Simulation summary

| compound | system | theory | remark | result |
|---|---|---|---|---|
| Ta6 on S-deficient monolayer MoS2 (freestanding, one S vacancy per 16 top S sites) | unreacted with the surface | PBEsol | the same calculation in r2SCAN+rVV10 missed its lab check; rests on an intact structure that is metastable against reacting with the surface; the flat form isn't level | energy of the heaped or upright form less the flat-lying form -1.70 eV |
| α-cristobalite SiO2(101) with 4.9 F per nm² | etch step (*O)2SiF2 + CF2(g) → (*O)SiF2-CF2-*O (CF2 inserting into the Si-O back bond; once the site has reacted with 1 HF), 1.63 nm² cell | rev-vdW-DF2//r2SCAN+rVV10 | r2SCAN+rVV10 missed its lab check on barriers | E(TS) − E(adsorbed reactants) 0.45 eV; transition state energy ETS referenced to the free reactants 0.26 eV; Ea (reverse) 1.05 eV; overall Ea (max. rise from any state to a later state) 0.45 eV |